Sn₄PdNiOs₂Ta₄ [I4̄] / HSE06 / mean electron effective mass: 0.59 electron masses
Sc3Ag3ReSe8 [R-3m] / HSE06 (remark: doubtful) / mean electron effective mass: 0.70 electron masses
Be₃HgS₃Te [P3m1] / PBEsol / mean electron effective mass: 0.24 electron masses
PuCsCO₅ [P6₃/mmc] / PBEsol / mean electron effective mass: 4.70 electron masses
PdP2F12 [P-1], on the lattice of PdAs2F12 / rev-vdW-DF2 (remark: doubtful) / mean electron effective mass: 5.25 electron masses
Li₆AsBi [P6̄m2] / WC (remark: doubtful: the gap is so narrow that the bands may be inverted) / mean electron effective mass: 0.28 electron masses
Al₅In₂P₃As₄ [R3m], at 4 GPa / PBEsol / mean electron effective mass: 0.32 electron masses
VNbCu₂O₆ [R3], -1.5% [0001] uniaxial strain / r2SCAN (remark: doubtful) / mean electron effective mass: 2.18 electron masses
C10H2I2O2S2 [C2/c] / HSE06+D3 / mean electron effective mass: 3.76 electron masses
ZnKN₃O₆ [R3] / PBEsol+U (remark: doubtful) / mean electron effective mass: 3.99 electron masses
ordered Mg₀.₅Zn₀.₅S [Pmc2₁], -1.2% [010] uniaxial strain / HSE06 / mean electron effective mass: 0.24 electron masses
C22H32O4 [P-1] / HSE06+D3(BJ) / mean electron effective mass: 1.00 electron masses